Simulation summary

Within r²SCAN+rVV10, C2/m NbAs2(20-1) on P4/nmm SmSF(001) (remark: this method failed a lab check: work of separation) is found to have a work of separation W_sep of 0.492 J m⁻².